Computed values

- lead cadmium beryllium selenide (Pb₂CdBeSe₄) in P3m1: DFT-HSE06 theoretical bandgap energy 1.1 eV
- PdRu7Ge4 in P-3m1: DFT-PBEsol total magnetic moment per atom 0.1 μB per atom